When Sc2O3 (space group R-3c) (uniaxial strain ε = -2% along [0001]) is calculated with CHGNet 0.3.0 (machine-learned potential), the total energy per atom referenced to zero strain is 2.386 meV per atom and the longitudinal stress in uniaxial tension (+) or compression (−) is -3.027 GPa.
We ran PBEsol on CaGa2S4 (space group Cccm) (ε = +1.5% along [100], all other strain components zero) and found that its total energy per atom referenced to zero strain is 1.760 meV per atom and its longitudinal stress in uniaxial tension (+) or compression (−) is 1.944 GPa.